{"compound": "Al2S3 (aluminum sulfide)", "space_group": "I4_1md", "system": "Sb-on-S substitution (Sb(S)) (3-fold site), substituted fraction x = 1/24", "method": "GGA-PBEsol", "total spin magnetic moment of the cell [μB]": 1, "largest single-site spin moment (m_max) [μB]": 0.284}
{"compound": "Mg3BN3", "space_group": "P4/mmm", "system": "Zn substituting for B, 1 in 8", "method": "r2SCAN meta-GGA", "remark": "doubtful", "total spin magnetic moment of the cell [μB]": 1}
{"compound": "K2SrBe2F8 (potassium strontium beryllium fluoride)", "space_group": "R-3m", "system": "Li-on-Be substitution (Li(Be)), substituted fraction x = 1/8", "method": "r2SCAN meta-GGA", "total spin magnetic moment of the cell [μB]": 1, "largest single-site spin moment (m_max) [μB]": 0.225}
{"compound": "RbVOBr4", "space_group": "C2", "system": "neutral H interstitial (H(i)), 28-atom host supercell", "method": "rVV10", "total spin magnetic moment of the cell [μB]": 1}
{"compound": "K2PbSeTe", "space_group": "P2_1/m", "system": "neutral vacancy on the Pb sublattice (V(Pb)), 40-atom host supercell", "method": "HSE06 hybrid DFT", "remark": "doubtful", "total spin magnetic moment of the cell [μB]": 2}
{"compound": "SrCa8Sb6 (strontium calcium antimonide)", "space_group": "R-3", "system": "neutral vacancy on the Sb sublattice (V(Sb)), 30-atom host supercell", "method": "r2SCAN meta-GGA", "total spin magnetic moment of the cell [μB]": 1, "largest single-site spin moment (m_max) [μB]": 0.133}
{"compound": "SrIr2O6", "space_group": "P-31m", "system": "Pt substituting for Ir, 1 in 6", "method": "GGA-PBEsol", "remark": "doubtful: two programs disagree under PBEsol", "total spin magnetic moment of the cell [μB]": 4.301}
{"compound": "BaTa2O6 (barium tantalum oxide)", "space_group": "P-31m", "system": "Ru-on-Ta substitution (Ru(Ta)), x_Ru = 25%", "method": "DFT-LDA", "total spin magnetic moment of the cell [μB]": 3, "largest single-site spin moment (m_max) [μB]": 1.942}
{"compound": "CaLa2O4", "space_group": "Fd-3m", "system": "N substituting for O, 1 in 32", "method": "WC", "total spin magnetic moment of the cell [μB]": 1, "largest single-site spin moment (m_max) [μB]": 0.805}
{"compound": "stannite Cu2CdSnSe4", "space_group": "I-42m", "system": "Ir substituting for Cu, 1 in 8", "method": "WC", "remark": "doubtful: the moment doesn't fit the electron count, so bands are partly filled on this k-mesh", "total spin magnetic moment of the cell [μB]": 0.623, "largest single-site spin moment (m_max) [μB]": 0.265}
{"compound": "L10 NiFe", "space_group": "P4/mmm", "system": "Pb substituting for Fe, 1 in 16", "method": "r2SCAN meta-GGA", "remark": "doubtful", "total spin magnetic moment of the cell [μB]": 53.2}
{"compound": "VPdTe4", "system": "Fe substituting for V in a sheet, 1 in 6", "method": "GGA-PBEsol", "remark": "doubtful", "total spin magnetic moment of the cell [μB]": 4.761}
{"compound": "HgMnF6 (mercury manganese fluoride)", "space_group": "R-3", "system": "neutral vacancy on the F sublattice (V(F)), 32-atom host supercell", "method": "GGA-PBEsol", "total spin magnetic moment of the cell [μB]": 13, "largest single-site spin moment (m_max) [μB]": 3.180}
{"compound": "NaGeBiTe3", "space_group": "P3m1", "system": "neutral vacancy on the Bi sublattice (V(Bi)), 24-atom host supercell", "method": "DFT-LDA", "remark": "doubtful", "total spin magnetic moment of the cell [μB]": 0.000, "largest single-site spin moment (m_max) [μB]": 0.000}
{"compound": "CsCr5S8 (cesium chromium sulfide)", "space_group": "C2/m", "system": "Cl-on-S substitution (Cl(S)) (site 1 of 4), x_Cl = 6.25%", "method": "r²SCAN+rVV10", "remark": "not the ground state", "total spin magnetic moment of the cell [μB]": 31, "largest single-site spin moment (m_max) [μB]": 3.066}
{"compound": "ZnAs2F12", "space_group": "P-1", "system": "O-on-F substitution (O(F)) (site 6 of 6), substituted fraction x = 1/36", "method": "rVV10", "total spin magnetic moment of the cell [μB]": 1, "largest single-site spin moment (m_max) [μB]": 0.778}
{"compound": "BiGaO3 (bismuth gallium oxide)", "space_group": "Cm", "system": "neutral vacancy on the Bi sublattice (V(Bi)), 30-atom host supercell", "method": "rMS-RPBEl", "total spin magnetic moment of the cell [μB]": 1, "largest single-site spin moment (m_max) [μB]": 0.209}
{"compound": "MgZn5O6 (magnesium zinc oxide)", "space_group": "Pm", "system": "Cu-on-Zn substitution (Cu(Zn)) (site 3 of 5), substituted fraction x = 1/10", "method": "r2SCAN meta-GGA", "total spin magnetic moment of the cell [μB]": 1, "largest single-site spin moment (m_max) [μB]": 0.667}
{"compound": "Lu2ScAlO6 (lutetium scandium aluminum oxide)", "space_group": "R3", "system": "Pb-on-Sc substitution (Pb(Sc)), substituted fraction x = 1/4", "method": "r²SCAN+rVV10", "total spin magnetic moment of the cell [μB]": 1, "largest single-site spin moment (m_max) [μB]": 0.171}
{"compound": "Rb2As2SSe3", "space_group": "P1", "system": "Pb-on-As substitution (Pb(As)) (site 1 of 2), substituted fraction x = 1/8", "method": "r2SCAN meta-GGA", "total spin magnetic moment of the cell [μB]": 1, "largest single-site spin moment (m_max) [μB]": 0.199}
{"compound": "Sr2In4O7N", "space_group": "P1", "system": "near configuration", "method": "MS-B86bl", "total spin magnetic moment of the cell [μB]": 2, "largest single-site spin moment (m_max) [μB]": 0.586}
{"compound": "Y2C3N6", "space_group": "C2/m", "system": "Er-on-Y substitution (Er(Y)), x_Er = 25%", "method": "GGA-PBEsol", "total spin magnetic moment of the cell [μB]": 3, "largest single-site spin moment (m_max) [μB]": 2.808}
{"compound": "InAl7N8", "space_group": "Cm", "system": "neutral N interstitial, 32-atom cell", "method": "DFT-LDA", "total spin magnetic moment of the cell [μB]": 1, "largest single-site spin moment (m_max) [μB]": 0.676}
{"compound": "La2ZrTiO7", "space_group": "Imma", "system": "neutral La-on-Zr antisite, 44-atom cell", "method": "r²SCAN+rVV10", "total spin magnetic moment of the cell [μB]": 1, "largest single-site spin moment (m_max) [μB]": 0.202}
{"compound": "MgZn6O7 (magnesium zinc oxide)", "space_group": "Imm2", "system": "neutral vacancy on the Zn sublattice (V(Zn)) (site 1 of 3), 28-atom host supercell", "method": "GGA-PBEsol", "remark": "doubtful: the moment doesn't fit the electron count, so bands are partly filled on this k-mesh", "total spin magnetic moment of the cell [μB]": 1.775, "largest single-site spin moment (m_max) [μB]": 0.308}
{"compound": "stannite Cu2CdSnS4", "system": "vanadium-on-Sn substitution, substituted fraction x = 1/4", "method": "GGA-PBEsol", "total spin magnetic moment of the cell [μB]": 0.924, "largest single-site spin moment (m_max) [μB]": 1.010}
{"compound": "beta-Mn3Al9Si", "system": "Cr-on-Mn substitution (Cr(Mn)), substituted fraction x = 1/6", "method": "GGA-PBEsol", "remark": "doubtful: the moment doesn't fit the electron count, so bands are partly filled on this k-mesh", "total spin magnetic moment of the cell [μB]": 1.288, "largest single-site spin moment (m_max) [μB]": 0.786}
{"compound": "scrutinyite (PbO2)", "system": "Ga-on-Pb substitution (Ga(Pb)), substituted fraction x = 1/8", "method": "mTASK", "total spin magnetic moment of the cell [μB]": 1, "largest single-site spin moment (m_max) [μB]": 0.496}
{"compound": "BaPdCl4 (barium palladium chloride)", "space_group": "Pbcn", "system": "Ga-on-Pd substitution (Ga(Pd)), substituted fraction x = 1/4", "method": "r2SCAN meta-GGA", "total spin magnetic moment of the cell [μB]": 1, "largest single-site spin moment (m_max) [μB]": 0.707}
{"compound": "SrMg2F6 (strontium magnesium fluoride)", "space_group": "P-31m", "system": "Cu-on-Mg substitution (Cu(Mg)), substituted fraction x = 1/6", "method": "optPBE-vdW", "total spin magnetic moment of the cell [μB]": 1, "largest single-site spin moment (m_max) [μB]": 0.730}
{"compound": "Sc4InGaN6 (scandium indium gallium nitride)", "space_group": "Pmm2", "system": "neutral vacancy on the Sc sublattice (V(Sc)) (site 4 of 4), 24-atom host supercell", "method": "GGA-PBEsol", "remark": "doubtful: the moment doesn't fit the electron count, so bands are partly filled on this k-mesh", "total spin magnetic moment of the cell [μB]": 0.541, "largest single-site spin moment (m_max) [μB]": 0.129}
{"compound": "YGaO3 (yttrium gallium oxide)", "space_group": "C2/c", "system": "Cl-on-O substitution (Cl(O)) (site 1 of 3), substituted fraction x = 1/24", "method": "r²SCAN+rVV10", "total spin magnetic moment of the cell [μB]": 1, "largest single-site spin moment (m_max) [μB]": 0.074}